{"formula": "Fe1 Hf1 Te1", "sg": "F-43m", "case": "elements: metals", "xc": "r2SCAN", "lowest antisite pair formation energy [eV]": 3.90}
{"formula": "Ir1 Y3", "sg": "Pnma", "case": "elements: metals", "xc": "r2SCAN", "lowest antisite pair formation energy [eV]": 4.41}
{"formula": "Ba2 P2 Sb1 Ta1", "sg": "Pnma", "case": "elements: metals", "xc": "r2SCAN+rVV10", "lowest antisite pair formation energy [eV]": 2.57}
{"formula": "Al1 Ti1", "sg": "Pmma", "xc": "r2SCAN", "lowest antisite pair formation energy [eV]": 1.01}
{"formula": "Sn1 Te1", "sg": "Pnma", "case": "elements: metals", "xc": "r2SCAN+rVV10", "lowest antisite pair formation energy [eV]": 2.02}
{"formula": "CsCuZrSe3", "sg": "Cmcm", "case": "elements: metals", "xc": "r2SCAN", "lowest antisite pair formation energy [eV]": 1.98}
{"formula": "Cu1 Rb1 S3 Zr1", "sg": "Pnma", "xc": "r2SCAN", "lowest antisite pair formation energy [eV]": 1.98}
{"formula": "As1 S3 Sc3", "sg": "P41", "case": "elements: metals", "xc": "r2SCAN", "remark": "another defect is cheaper", "lowest antisite pair formation energy [eV]": 4.16}
{"formula": "antiperovskite CoNi3N", "case": "elements: metals", "xc": "r2SCAN", "lowest antisite pair formation energy [eV]": -0.05}
{"formula": "B31 NiSi", "case": "elements: metals", "xc": "r2SCAN", "lowest antisite pair formation energy [eV]": 2.69}
{"formula": "As1 Cu1 Ge1 Se1", "sg": "R3m", "xc": "r2SCAN", "lowest antisite pair formation energy [eV]": 0.83}
{"formula": "NaFePt2", "sg": "Pnma", "case": "elements: metals", "xc": "r2SCAN", "lowest antisite pair formation energy [eV]": 0.24}
{"formula": "Be1 Sb2 Sr2", "sg": "I-42d", "case": "elements: metals", "xc": "r2SCAN+rVV10", "remark": "another defect is cheaper", "lowest antisite pair formation energy [eV]": 3.84}
{"formula": "Ca1 Hg2", "sg": "P6/mmm", "case": "elements: metals", "xc": "r2SCAN", "lowest antisite pair formation energy [eV]": 1.65}
{"formula": "Pr3 Sb1 Se3", "sg": "R3c", "case": "elements: metals", "xc": "r2SCAN+rVV10", "lowest antisite pair formation energy [eV]": 6.35}
{"formula": "In1 Mn2 O6 Sb1", "sg": "R3", "case": "elements: metals", "xc": "r2SCAN+U", "lowest antisite pair formation energy [eV]": 0.18}
{"formula": "Ru2Si3", "sg": "Pca21", "xc": "r2SCAN", "lowest antisite pair formation energy [eV]": 3.74}
{"formula": "Ag1 Be1 Ga1 O3", "sg": "R3m", "case": "elements: metals", "xc": "r2SCAN", "lowest antisite pair formation energy [eV]": 0.91}
{"formula": "GdTiTaO6", "sg": "P21/c", "case": "elements: metals", "xc": "r2SCAN", "lowest antisite pair formation energy [eV]": 0.10}
{"formula": "BaCo2Al9", "sg": "P6/mmm", "case": "elements: metals", "xc": "r2SCAN", "lowest antisite pair formation energy [eV]": 3.69}
{"formula": "defect pyrochlore AgSbO3", "case": "elements: metals", "xc": "r2SCAN", "lowest antisite pair formation energy [eV]": 4.95}
{"formula": "InRe3N6", "sg": "P6322", "case": "elements: metals", "xc": "r2SCAN", "lowest antisite pair formation energy [eV]": 9.17}
{"formula": "Cu2 Pb1 S4 Si1", "sg": "Ama2", "case": "elements: metals", "xc": "HSE06", "lowest antisite pair formation energy [eV]": 0.77}
{"formula": "Ac2 O32 Sr29", "sg": "C2/m", "case": "elements: metals", "xc": "r2SCAN", "lowest antisite pair formation energy [eV]": -0.02}